Computed values

formula	space group	case	method	remark	enthalpy relative to the I222 structure [meV/atom]
ordered In0.5Ga0.5Te	I4/mcm, No. 140	at 4 GPa, started as I4/mcm	HSEsol	doubtful: it includes the strain energy of another functional's geometry	-45.87